First-principles data

* HfSeTe, sheet: hybrid DFT (HSE06) (remark: doubtful) electron affinity χ 5.13 eV